First-principles data

Within PBEsol, a (11-20)-oriented slab of CdHgTe₂ (t_film ≈ 7 Å, surface ∥ parent {110}_cubic, outermost Te → S) is found to have a theoretical band gap Eg of 0.60 eV.

Within LDA, LaScNb₂O₈ (C2) is found to have a theoretical band gap Eg of 3.24 eV.